GGA-PBEsol gives Mo3O in P-31c a lattice constant a of 4.974 Å, a lattice constant c of 9.732 Å, a density of 9.679 g/cm³ and a mean distance to the nearest neighbour of 2.153 Å. GGA-PBEsol gives spinel MgGa2O4 in Fd-3m a lattice constant a of 8.363 Å, a density of 5.173 g/cm³ and a mean distance to the nearest neighbour of 1.980 Å. As measured, it has a = 8.28 Å (spinel, polycrystal) and a density of 5.298 g/cm³ (spinel, X-ray density). r²SCAN gives BaYCu<sub>2</sub>O<sub>5</sub> in P4/mmm, tetragonal a lattice constant a of 3.862 Å, a lattice constant c of 7.448 Å, a density of 6.478 g/cm³, a mean distance to the nearest neighbour of 2.096 Å, a shortest distance from Cu to its first shell of neighbours of 1.957 Å and a longest distance from Cu to its first shell of neighbours of 2.000 Å. GGA-PBEsol gives Ga$_2$AlSbAs$_2$ in P3m1 a lattice constant a of 4.117 Å, a lattice constant c of 10.11 Å, a density of 4.903 g/cm³, a mean distance to the nearest neighbour of 2.483 Å, a shortest distance from As to its first shell of neighbours of 2.443 Å and a longest distance from As to its first shell of neighbours of 2.498 Å. GGA-PBE gives Mo$_2$W$_5$ in I4/mmm (biaxially strained by +1.2% in the (001) plane) a lattice constant a of 3.217 Å, a lattice constant c of 22.06 Å, a density of 16.16 g/cm³, a mean distance to the nearest neighbour of 2.766 Å, a shortest distance from W to its first shell of neighbours of 2.764 Å and a longest distance from W to its first shell of neighbours of 2.771 Å. r²SCAN predicts that vanadium dioxide(R) (biaxially strained by +1% in the (001) plane) (remark: doubtful) has a lattice constant a of 4.616 Å, a lattice constant c of 2.751 Å, a density of 4.700 g/cm³, a mean distance to the nearest neighbour of 1.905 Å, a shortest distance from O to its first shell of neighbours of 1.905 Å and a longest distance from O to its first shell of neighbours of 1.946 Å. When unstrained VO2 (rutile, P42/mnm) is measured, a = 4.555, c = 2.851 Å (metallic phase, above 340 K transition) and the density is 4.67 g/cm³. GGA-PBE predicts that rock-salt PbTe in Fm-3m has a lattice constant a of 6.563 Å, a density of 7.868 g/cm³, a mean distance to the nearest neighbour of 3.281 Å, a shortest distance from Pb to its first shell of neighbours of 3.281 Å and a longest distance from Pb to its first shell of neighbours of 3.281 Å. When PbTe (Fm-3m) is measured, a = 6.462 Å (298 K) and the density is 8219 kg/m³, or 8.219 g/cm³ (cubic, 300 K). PBE+U gives Cu2FeF5 in C2/c a lattice constant a of 10.76 Å, a lattice constant b of 5.361 Å, a lattice constant c of 7.398 Å and a β of the conventional cell of 108.2 °.